Computed values

W2SeTe3 (space group Pm) by DFT-LDA => computed band gap E_g 0.00 eV
magnesium niobium oxide Mg3Nb6O11 (space group P-3m1, no. 164), tungsten incorporated on the niobium sublattice, substitution level 1/12 by HSE => computed max. energy gap near E_F 0.501 eV
indium gallium aluminum nitride InGa3AlN5 (space group Imm2, no. 44), neutral indium vacancy, 50-atom supercell by TM => computed max. energy gap near E_F 0.512 eV, computed E_LUMO − E_HOMO 0.352 eV
titanium tantalum silicide Ti3Ta3Si4 (space group C2, no. 5), indium incorporated on the silicon sublattice (site 3 of 3), substitution level 1/12 by r²SCAN => unit cell dimension a 9.487 Å, lattice parameter b 9.564 Å, unit-cell parameter c 3.442 Å, ⟨d_NN⟩ (dopant site, 9-fold coordination) 2.710 Å, atomic volume change ΔΩ/Ω_0 2.007 %